DFT results

When OsRuRh8 [P2/m, #10] is calculated with r²SCAN, the volume is 13.7 Å³/atom.